First-principles data

formula	symmetry	case	theory	remark	result
Ce-doped t-HfO2 (P42/nmc) at 12.5% of cation sites, with dopants filling successive neighbouring cation planes perpendicular to the polar-phase b axis	-	stress-free, Hf28Ce4O64 cell	DFT-r2SCAN	not checked against measurements; the tetragonal cell is distorted, and is tetragonal only on average; the atoms moved further after the cell was relaxed, which leaves some stress	calculated band gap (counting any defect levels) 2.50 eV
tetragonal BaTiO3(001) thin film (space group P4mm) with platinum (001) top and bottom electrodes shorted together	-	9 cation planes thick, ending in BaO, fcc Pt strained to fit the film, abrupt single-domain model	PBEsol with a finer k-mesh on r²SCAN+rVV10 geometries	the same calculation in r2SCAN+rVV10 missed its lab check; the film is so thin that its interfaces distort its middle; includes any change in the interface's bonding	change in the electron barrier on polarization switching (pointing away from the electrode minus toward it) -0.26 eV
β-gallia	C2/m, No. 12	Cr substituting for Ga, on the Ga site with 4 O neighbours at a mean 1.84 Å, net spin 1 μB at charge +2 and 2 μB at charge +1, in a metastable form at charge +1	HISS	such barriers missed their lab check, and real ones can be far lower	classical capture barrier from the configuration-coordinate curves (electron capture at charge +2) 1.40 eV; Marcus capture barrier (electron capture at charge +2) 1.53 eV
(110) surface of molybdenum with a 2×1 superstructure of oxygen in threefold hollows at half-monolayer coverage	-	surface Mo atom (bonded to O and 10 Mo, and to N of the adsorbate; 1.0 Å below the adsorbate-free surface's top heavy atom) beside intact adsorbed 1,2,4-triazole, coverage 0.89 per nm²	RPBE ΔSCF on r²SCAN+rVV10 geometries	its lab check passed, but had no case like this	core-level Mo 3d5/2 binding energy (from the Fermi level, calibrated to one measured line) 228.15 eV; core-level Mo 3d5/2 binding-energy shift (relative to the substrate's own line) 0.25 eV